DFT results

With r²SCAN+rVV10, we obtain for orthorhombic Rb<sub>2</sub>LiGeI<sub>5</sub> (space group Cmc2<sub>1</sub>) a Rb 4p electron count per atom (filled states) of 6.0, an occupied Rb 4p band centre relative to the VBM of -9.98 eV, a Ge 4s electron count per atom (filled states) of 2.0, an occupied Ge 4s band centre relative to the VBM of -6.34 eV, a Ge 4p electron count per atom (filled states) of 1.8 and an I 5p electron count per atom (filled states) of 5.5.
Calculations on monoclinic C<sub>12</sub>H<sub>8</sub>CuN<sub>4</sub>O<sub>2</sub> (space group P2<sub>1</sub>) with r²SCAN+rVV10 yield a VBM offset between the two spin channels of 0.06 eV and an energy separation between the spin-up and spin-down conduction band minima of 1.10 eV.
With r²SCAN shifted to the HSE06 gap, we obtain for tetragonal Rb<sub>2</sub>CoH<sub>5</sub> (rubidium cobalt hydride) (space group P4/mmm) a n<sub>∞</sub> of 1.69, a high-frequency dielectric constant of 2.86, a n(589 nm) of 1.73, a static electronic birefringence of 0.051, an optical anisotropy Δn (589 nm) of 0.064 and an Abbe number (ν<sub>d</sub>) of 25.
With r²SCAN, we obtain for monoclinic Pd<sub>4</sub>AgSb (palladium silver antimonide) (space group C2/m) an imaginary part of the interband dielectric function at 3 eV of 10 and an imaginary part of the interband dielectric function at 5 eV of 5.9.
With r²SCAN, we obtain for RbRh3S5 (space group C2/m) a calculated band gap E<sub>g</sub> of 0.36 eV.
Calculations on rhombohedral Hf<sub>2</sub>SbSe<sub>2</sub> (space group R-3m) with r²SCAN+rVV10 yield an incompressibility of 44 GPa.
With r²SCAN+U, we obtain for triclinic Bi<sub>2</sub>CdCoO<sub>6</sub> (bismuth cadmium cobalt oxide) (space group P1) a V<sub>zz</sub> at the Cd nucleus of 5.19 ×10²¹ V/m², an EFG asymmetry parameter η at the Cd site of 0.04, a V<sub>zz</sub> at the Co nucleus of 10.0 ×10²¹ V/m², an EFG asymmetry parameter η at the Co site of 0.31, an unsigned quadrupole coupling constant (QCC) of Co of 102 MHz and a maximum cobalt nuclear quadrupole resonance (NQR) frequency of 21.6 MHz.
With r²SCAN+rVV10, we obtain for triclinic MnPdO<sub>6</sub> (manganese palladium oxide) (space group P1) a mean atomic volume of 11.5 Å^3/atom.